- NaSc2BiO6 (R3), neutral Na-on-Bi antisite, 40-atom cell: PBEsol calculated widest gap near the Fermi level 1.412 eV, calculated gap between filled and empty levels 0.000 eV
- ZnCd$_{2}$MgSe$_{4}$ (P$\bar{4}$2m), neutral Zn-on-Cd antisite, relative to the pure elements, supercell of 32 atoms: r2SCAN defect formation energy -0.10 eV